Computed values

RPBE predicts that diffusion of the pair of substitutional S and a vacancy on Si sites along the coincidence interface of Si-terminated CoSi2(111) with β-Si3N4(0001) (near-coincidence 4:1 cell, rotated through 0°, Si$_{3}$N$_{4}$ layer under -1.2% and -1.2% in-plane strain) (remark: the same calculation in r2SCAN missed its lab check; an idealized interface; depends on the coverage, as the cell is narrow) has a segregation energy from the same defect in bulk CoSi2 (negative if bound) of -0.53 eV.

DFT (PBEsol) predicts that diffusion of the pair of substitutional C and a vacancy on Si sites along the Σ5 (310)[001] symmetric tilt grain boundary in fluorite CoSi2 (remark: not checked against measurements; not relaxed in its magnetic state) has a segregation energy from the same defect in bulk CoSi2 (negative if bound) of -2.60 eV.